First-principles data

r2SCAN+U gives monoclinic SnV2(PO4)3 (C2) a P 3p PDOS per atom integrated over occupied states of 1.0, a centroid of the occupied P 3p PDOS (E_VBM = 0) of -6.69 eV, an O 2p PDOS per atom integrated over occupied states of 5.0 and a centroid of the occupied O 2p PDOS (E_VBM = 0) of -4.51 eV.
r²SCAN predicts that orthorhombic ScHfNi10 (Pmmm) has a Sc 3d PDOS per atom integrated over occupied states of 1.8, a Sc 3d-band center vs. EF (occupied states) of -2.47 eV, a Hf 5d PDOS per atom integrated over occupied states of 3.0, a Hf 5d-band center vs. EF (occupied states) of -3.03 eV, a Ni 3d PDOS per atom integrated over occupied states of 8.8 and a Ni 3d-band center vs. EF (occupied states) of -2.15 eV.
r²SCAN predicts that monoclinic Li3PmHo2S6 (C2/m) has a Pm 5d PDOS per atom integrated over occupied states of 1.8, a Ho 5d PDOS per atom integrated over occupied states of 1.8, a S 3p PDOS per atom integrated over occupied states of 4.9 and a centroid of the occupied S 3p PDOS (E_VBM = 0) of -1.76 eV.
r²SCAN predicts that tetragonal Ni12GaSn3 (P4/mmm) has a Sn 5s PDOS per atom integrated over occupied states of 1.5, a Sn 5s-band center vs. EF (occupied states) of -8.48 eV, a Sn 5p PDOS per atom integrated over occupied states of 2.9 and a Sn 5p-band center vs. EF (occupied states) of -4.54 eV.
r2SCAN+rVV10 gives orthorhombic RbLiBrCl (Cmcm) a Rb 4p PDOS per atom integrated over occupied states of 6.0, a centroid of the occupied Rb 4p PDOS (E_VBM = 0) of -8.72 eV, a Br 4p PDOS per atom integrated over occupied states of 5.8, a centroid of the occupied Br 4p PDOS (E_VBM = 0) of -0.71 eV, a Cl 3p PDOS per atom integrated over occupied states of 5.8 and a centroid of the occupied Cl 3p PDOS (E_VBM = 0) of -1.33 eV.
r²SCAN predicts that monoclinic Ag7Zn2Al3 (P2/m) has an Ag 4d PDOS per atom integrated over occupied states of 9.8, an Ag 4d-band center vs. EF (occupied states) of -5.37 eV, a Zn 3d PDOS per atom integrated over occupied states of 10, a Zn 3d-band center vs. EF (occupied states) of -7.81 eV, an Al 3p PDOS per atom integrated over occupied states of 2.7 and an Al 3p-band center vs. EF (occupied states) of -3.78 eV.
r2SCAN+U gives monoclinic Ba4SrU3O12 (C2) an O 2p PDOS per atom integrated over occupied states of 4.9 and a centroid of the occupied O 2p PDOS (E_VBM = 0) of -4.37 eV.
r²SCAN gives hexagonal Ca2RuGa3 (P6_3/mmc) a Ru 4d PDOS per atom integrated over occupied states of 7.6, a Ru 4d-band center vs. EF (occupied states) of -1.72 eV, a Ga 4s PDOS per atom integrated over occupied states of 1.2, a Ga 4s-band center vs. EF (occupied states) of -6.28 eV, a Ga 4p PDOS per atom integrated over occupied states of 2.5 and a Ga 4p-band center vs. EF (occupied states) of -2.68 eV.
r²SCAN predicts that trigonal CaRh2P2 (P3_221) has a Rh 4d PDOS per atom integrated over occupied states of 8.3, a centroid of the occupied Rh 4d PDOS (E_VBM = 0) of -3.42 eV, a P 3p PDOS per atom integrated over occupied states of 3.7 and a centroid of the occupied P 3p PDOS (E_VBM = 0) of -4.35 eV.
r²SCAN gives hexagonal Rh6Ge2Si (P-62m) a Si 3p PDOS per atom integrated over occupied states of 2.6 and a Si 3p-band center vs. EF (occupied states) of -4.74 eV.
r²SCAN predicts that triclinic K2B10O14(OH)4·H2O (P-1) has an O 2p PDOS per atom integrated over occupied states of 4.9 and a centroid of the occupied O 2p PDOS (E_VBM = 0) of -2.87 eV.
r²SCAN gives orthorhombic Ca2NiRhN2 (Pmmm) a Ni 3d PDOS per atom integrated over occupied states of 8.6, a Ni 3d-band center vs. EF (occupied states) of -2.13 eV, a Rh 4d PDOS per atom integrated over occupied states of 8.1, a Rh 4d-band center vs. EF (occupied states) of -2.60 eV, a N 2p PDOS per atom integrated over occupied states of 4.4 and a N 2p-band center vs. EF (occupied states) of -4.34 eV.
r²SCAN gives tetragonal Fe2CoPdPt4 (P4mm) a Fe 3d PDOS per atom integrated over occupied states of 6.5, a Fe 3d-band center vs. EF (occupied states) of -3.35 eV, a Co 3d PDOS per atom integrated over occupied states of 7.6, a Co 3d-band center vs. EF (occupied states) of -2.78 eV, a Pd 4d PDOS per atom integrated over occupied states of 9.3 and a Pd 4d-band center vs. EF (occupied states) of -2.61 eV.
r²SCAN predicts that orthorhombic Ca2Ag3Au4 (Fmmm) has an Ag 4d PDOS per atom integrated over occupied states of 9.9, an Ag 4d-band center vs. EF (occupied states) of -5.02 eV, an Au 5d PDOS per atom integrated over occupied states of 9.8 and an Au 5d-band center vs. EF (occupied states) of -4.41 eV.
r2SCAN+U predicts that triclinic CuFe2(AsO4)2(OH)2 (P-1) has a Cu 3d PDOS per atom integrated over occupied states of 9.2, a centroid of the occupied Cu 3d PDOS (E_VBM = 0) of -3.04 eV, a Fe 3d PDOS per atom integrated over occupied states of 5.6, a centroid of the occupied Fe 3d PDOS (E_VBM = 0) of -5.66 eV, a H 1s PDOS per atom integrated over occupied states of 0.3 and a centroid of the occupied H 1s PDOS (E_VBM = 0) of -6.28 eV.
r²SCAN predicts that hexagonal Fe2B3 (P6_3/mmc) has a Fe 3d PDOS per atom integrated over occupied states of 6.9, a Fe 3d-band center vs. EF (occupied states) of -2.71 eV, a B 2p PDOS per atom integrated over occupied states of 2.4 and a B 2p-band center vs. EF (occupied states) of -5.19 eV.
r²SCAN predicts that monoclinic Pd8Ge2Si (C2/m) has a Si 3p PDOS per atom integrated over occupied states of 2.7 and a Si 3p-band center vs. EF (occupied states) of -4.31 eV.
r²SCAN predicts that hexagonal Pd2AuZn6 (P-62m) has a Pd 4d PDOS per atom integrated over occupied states of 9.6, a Pd 4d-band center vs. EF (occupied states) of -3.35 eV, an Au 5d PDOS per atom integrated over occupied states of 9.8, an Au 5d-band center vs. EF (occupied states) of -5.40 eV, a Zn 3d PDOS per atom integrated over occupied states of 10 and a Zn 3d-band center vs. EF (occupied states) of -7.66 eV.
r2SCAN+rVV10 gives C4H4N6O4 (P21/c) a N 2p PDOS per atom integrated over occupied states of 3.1 and a centroid of the occupied N 2p PDOS (E_VBM = 0) of -5.30 eV.
r²SCAN gives La2Mg3Ga2 (C2/m) a La 5d PDOS per atom integrated over occupied states of 2.4, a La 5d-band center vs. EF (occupied states) of -1.47 eV, a La 4f PDOS per atom integrated over occupied states of 0.1, a La 4f-band center vs. EF (occupied states) of -1.03 eV, a Ga 4s PDOS per atom integrated over occupied states of 1.3 and a Ga 4s-band center vs. EF (occupied states) of -6.11 eV.
r²SCAN gives tetragonal SrY2Ir2 (I4/mmm) an Y 4d PDOS per atom integrated over occupied states of 2.1, an Y 4d-band center vs. EF (occupied states) of -1.86 eV, an Ir 5d PDOS per atom integrated over occupied states of 8.3 and an Ir 5d-band center vs. EF (occupied states) of -2.16 eV.
r²SCAN predicts that monoclinic MoCoSi (P2_1/m) has a Mo 4d PDOS per atom integrated over occupied states of 5.4, a Mo 4d-band center vs. EF (occupied states) of -3.04 eV, a Co 3d PDOS per atom integrated over occupied states of 7.9, a Co 3d-band center vs. EF (occupied states) of -2.28 eV, a Si 3p PDOS per atom integrated over occupied states of 2.9 and a Si 3p-band center vs. EF (occupied states) of -4.45 eV.
r²SCAN predicts that tetragonal LaNiB4 (I4/mmm) has a La 5d PDOS per atom integrated over occupied states of 2.0, a La 5d-band center vs. EF (occupied states) of -3.90 eV, a La 4f PDOS per atom integrated over occupied states of 0.2, a La 4f-band center vs. EF (occupied states) of -2.52 eV, a Ni 3d PDOS per atom integrated over occupied states of 8.6 and a Ni 3d-band center vs. EF (occupied states) of -2.55 eV.
r²SCAN predicts that cubic Cs2PdH6 (Fm-3m) has a Cs 5p PDOS per atom integrated over occupied states of 6.0, a centroid of the occupied Cs 5p PDOS (E_VBM = 0) of -6.81 eV, a Pd 4d PDOS per atom integrated over occupied states of 9.0, a centroid of the occupied Pd 4d PDOS (E_VBM = 0) of -2.05 eV, a H 1s PDOS per atom integrated over occupied states of 1.3 and a centroid of the occupied H 1s PDOS (E_VBM = 0) of -1.17 eV.